Compound	Symmetry	Method	Remark	Result
MnCuAl	P4/nmm	r2SCAN	With all its spins parallel, the crystal lies 31 meV per spin above this order in r2SCAN, which is far more than in the model. So its spins don't follow the model, and none of these values can be relied on	Curie–Weiss θ -705 K
Na3GdF7	P1	r2SCAN	-	CBM effective mass 4.00 mₑ
monoclinic Cr1 Na1 S4 Ti1	Cm, no. 8	r²SCAN with spin–orbit coupling	-	magnetocrystalline anisotropy K 0.0056 MJ/m³; magnetocrystalline anisotropy energy 0.0050 meV per magnetic atom
rhombohedral Bi2 Ge1 Ni1 O6	R3, no. 146	r²SCAN+U	-	√⟨u_c²⟩ of Bi at 298 K 0.072 Å; 298 K rms displacement ⟨u_⊥c²⟩^(1/2) of bismuth atoms 0.083 Å; √⟨u_c²⟩ of Ni at 298 K 0.072 Å; 298 K rms displacement ⟨u_⊥c²⟩^(1/2) of nickel atoms 0.070 Å; √⟨u_c²⟩ of Ge at 298 K 0.065 Å; 298 K rms displacement ⟨u_⊥c²⟩^(1/2) of germanium atoms 0.063 Å